First-principles data

orthorhombic YSc₄N₅ (space group No. 71), (010)-oriented surface, 9.2 Å thick film
functional: PET-OMAD-S (machine-learned potential)
surface energy σ: 1.23 J m-2

β-Co, (111)-oriented surface, 10.0 Å thick film
functional: MACE-MPA-0 (machine-learned potential)
surface energy σ: 2.26 J m-2
expt.: Co (Fm-3m): mean surface energy = 1.95 J/m² (solid at melting point)

monoclinic HgSb₄ (space group No. 14), (001)-oriented surface, 19.1 Å thick film
functional: PBE
surface energy σ: 0.38 J m-2

rock-salt BaTe, (110)-oriented surface, 19.7 Å thick film
functional: PBEsol
surface energy σ: 0.56 J m-2

fcc In, (001)-oriented surface, 12.0 Å thick film
functional: PBE
surface energy σ: 0.31 J m-2
expt.: In (I4/mmm): mean surface energy = 0.63 J/m² (generally measured just below the melting point)

tetragonal ordered Mg₀.₅Cd₀.₅Se (space group No. 122), (110)-oriented surface, 6.4 Å thick film
functional: PBEsol
surface energy σ: 0.45 J m-2

ZrSiC2 (space group P63mc), (10-10) surface, 8.5 Å film
functional: r2SCAN
surface energy σ: 1.31 J m-2

HfTa2C3 (space group Immm), (001) surface, 4.8 Å film
functional: PET-OMat-S (machine-learned potential)
surface energy σ: 3.52 J m-2

orthorhombic HfSiO₄ (space group No. 65), (010)-oriented surface, 9.8 Å thick film
functional: PET-OMat-S+D3(BJ) (machine-learned potential)
surface energy σ: 1.78 J m-2

orthorhombic WGeSi (space group No. 65), (010)-oriented surface, 8.1 Å thick film
functional: PET-MAD-S 1.6 (machine-learned potential)
surface energy σ: 1.61 J m-2

3R-AgGaO₂, (112̄0)-oriented surface, 9.0 Å thick film
functional: PBEsol+D3
remark: doubtful: it includes the strain energy of another functional's geometry
surface energy σ: 1.50 J m-2

L21 Co₂FeSi, (110)-oriented surface, 7.8 Å thick film
functional: PBE
remark: doubtful: it includes the strain energy of another functional's geometry
surface energy σ: 1.86 J m-2

RuNiGe2 (space group Pmn21), (010) surface, 17.0 Å film
functional: SevenNet-l3i5 (machine-learned potential)
surface energy σ: 1.64 J m-2

monoclinic Hf₄ZnSn (space group No. 12), (010)-oriented surface, 7.3 Å thick film
functional: PET-OMat-S (machine-learned potential)
surface energy σ: 1.68 J m-2

rhombohedral InAlSe₃ (space group No. 155), (101̄0)-oriented surface, 7.8 Å thick film
functional: PBE
surface energy σ: 0.05 J m-2

monoclinic PbZnS₂ (space group No. 8), (010)-oriented surface, 7.6 Å thick film
functional: PW91
remark: doubtful: the cells may differ in a second way, such as a distortion that only some of them made, so their differences needn't come from the stated change
surface energy σ: -0.03 J m-2